When LaPtCu4 (P-6m2, no. 187) is calculated with LDA, the density of electronic states g(E) within roughly 0.2 eV on either side of the Fermi level is 0.481 states/eV per atom.

When omega-Zr (P6/mmm) is calculated with revTPSS, the density of electronic states g(E) within roughly 0.2 eV on either side of the Fermi level is 0.980 states/eV per atom and the mean Fermi velocity ⟨vF⟩ is 3.269 10⁵ m/s.

We ran rev-vdW-DF2 on Ba2Ag (I4/mcm, no. 140) and found that its density of electronic states g(E) within roughly 0.2 eV on either side of the Fermi level is 1.224 states/eV per atom.

When Ir2InPb (P4/mmm, no. 123) (on the lattice of Ir2InGa) is calculated with r2SCAN, the density of electronic states g(E) within roughly 0.2 eV on either side of the Fermi level is 0.290 states/eV per atom.

When YRhPt (Imma) is calculated with r²SCAN+SOC, the density of electronic states g(E) within roughly 0.2 eV on either side of the Fermi level is 0.756 states/eV per atom.

When Ir2NiGa (P4/mmm, no. 123) is calculated with OFR2, the density of electronic states g(E) within roughly 0.2 eV on either side of the Fermi level is 0.771 states/eV per atom and the mean Fermi velocity ⟨vF⟩ is 3.349 10⁵ m/s.

We ran optB88-vdW on Hf2PTe2 (R-3m, no. 166) (on the lattice of Hf2PSe2) and found that its density of electronic states g(E) within roughly 0.2 eV on either side of the Fermi level is 0.346 states/eV per atom.

When KAgPCl6 (C2, no. 5) is calculated with LDA (remark: doubtful: it relaxed to a cell whose proportions differ from the given one's by over 8%), the density of electronic states g(E) within roughly 0.2 eV on either side of the Fermi level is 0.323 states/eV per atom.

We ran OFR2 on PtAlSi (F-43m, no. 216) and found that its density of electronic states g(E) within roughly 0.2 eV on either side of the Fermi level is 0.323 states/eV per atom and its mean Fermi velocity ⟨vF⟩ is 9.336 10⁵ m/s.

When WRuCu2 (Cmcm, no. 63) is calculated with PBEsol, the density of electronic states g(E) within roughly 0.2 eV on either side of the Fermi level is 0.651 states/eV per atom.

We ran HISS on Ba2Cd2Au4ZnHg (C222) (remark: doubtful) and found that its density of electronic states g(E) within roughly 0.2 eV on either side of the Fermi level is 0.427 states/eV per atom.

We ran AM05+SOC on YIr2B2C (I4/mmm, no. 139) and found that its density of electronic states g(E) within roughly 0.2 eV on either side of the Fermi level is 0.366 states/eV per atom.

We ran LDA on CdCuOS (P4/nmm, no. 129) (+1.5% biaxial strain in the (100) plane, other dimensions held) and found that its density of electronic states g(E) within roughly 0.2 eV on either side of the Fermi level is 0.275 states/eV per atom.

We ran r2SCAN on PtPdGe4 (P4/mmm) and found that its density of electronic states g(E) within roughly 0.2 eV on either side of the Fermi level is 0.356 states/eV per atom.

We ran r2SCAN on Ta2Nb2CN (P-3m1, no. 164) (on the lattice of Ta2Mo2CN) and found that its density of electronic states g(E) within roughly 0.2 eV on either side of the Fermi level is 0.350 states/eV per atom, its direction-averaged Drude plasma frequency is 5.274 eV, its intraband plasma frequency ωp (E ∥ ab) is 5.033 eV, its ωp ∥ c is 5.725 eV, its direction-averaged resistivity scaling figure of merit (ρ0λ) is 11.44 10⁻¹⁶ Ω m² and its ρλ perpendicular to the c-axis is 12.08 10⁻¹⁶ Ω m².

We ran v2-sregTM on ScTiPd2 (P4/mmm, no. 123) and found that its density of electronic states g(E) within roughly 0.2 eV on either side of the Fermi level is 1.172 states/eV per atom and its mean Fermi velocity ⟨vF⟩ is 3.234 10⁵ m/s.

When Zr2CrAu (Fm-3m) (on the lattice of Zr2MoAu) is calculated with BLYP+SOC, the density of electronic states g(E) within roughly 0.2 eV on either side of the Fermi level is 1.035 states/eV per atom and the largest atomic spin magnetic moment is 0.001 μB.

When La2NiP2 (I4/mmm, no. 139) is calculated with LDA, the density of electronic states g(E) within roughly 0.2 eV on either side of the Fermi level is 0.294 states/eV per atom.

When In2Ga2NAs3 (P3m1, no. 156) is calculated with HSE06, the density of electronic states g(E) within roughly 0.2 eV on either side of the Fermi level is 0.085 states/eV per atom.

We ran rSCAN on MnSi (Pm-3m, no. 221) and found that its density of electronic states g(E) within roughly 0.2 eV on either side of the Fermi level is 0.910 states/eV per atom and its mean Fermi velocity ⟨vF⟩ is 4.226 10⁵ m/s.

When RuGe2 (C2/m) (-1% uniaxial strain along [100]) is calculated with PBEsol, the density of electronic states g(E) within roughly 0.2 eV on either side of the Fermi level is 0.247 states/eV per atom, the strain energy per atom is 1.527 meV per atom and the tension-positive uniaxial stress is -3.085 GPa.

We ran HISS on Rh3Pt (Pm-3m, no. 221) and found that its density of electronic states g(E) within roughly 0.2 eV on either side of the Fermi level is 0.866 states/eV per atom and its mean Fermi velocity ⟨vF⟩ is 6.004 10⁵ m/s.

When Y2ZnAl (Amm2, no. 38) is calculated with HSE06, the density of electronic states g(E) within roughly 0.2 eV on either side of the Fermi level is 0.596 states/eV per atom and the mean Fermi velocity ⟨vF⟩ is 3.586 10⁵ m/s.

We ran WC on W3MoC2Si2 (P3m1) and found that its density of electronic states g(E) within roughly 0.2 eV on either side of the Fermi level is 0.533 states/eV per atom.

When In4GaN4Sb (R3m, no. 160) is calculated with HSE06 (remark: doubtful), the density of electronic states g(E) within roughly 0.2 eV on either side of the Fermi level is 0.089 states/eV per atom.

We ran LAK on Pd3In2 (I4/mmm) and found that its density of electronic states g(E) within roughly 0.2 eV on either side of the Fermi level is 0.321 states/eV per atom.

When Li2CuBi (F-43m) is calculated with r²SCAN+D4, the density of electronic states g(E) within roughly 0.2 eV on either side of the Fermi level is 0.007 states/eV per atom.

When RhAl7 (P4/mmm, no. 123) is calculated with r²SCAN+SOC, the density of electronic states g(E) within roughly 0.2 eV on either side of the Fermi level is 0.323 states/eV per atom.

When SrCuGaN (P4/nmm, no. 129) is calculated with LDA (remark: doubtful), the density of electronic states g(E) within roughly 0.2 eV on either side of the Fermi level is 0.290 states/eV per atom.

We ran WC on Nb2TiNi (P4mm, no. 99) and found that its density of electronic states g(E) within roughly 0.2 eV on either side of the Fermi level is 0.963 states/eV per atom.

When Ti3Cu (Pm-3n, no. 223) (on the lattice of Ti3Pd) is calculated with AM05, the density of electronic states g(E) within roughly 0.2 eV on either side of the Fermi level is 1.333 states/eV per atom.

When AgCu2Sn (P4mm, no. 99) is calculated with r²SCAN-L, the density of electronic states g(E) within roughly 0.2 eV on either side of the Fermi level is 0.277 states/eV per atom and the mean Fermi velocity ⟨vF⟩ is 9.207 10⁵ m/s.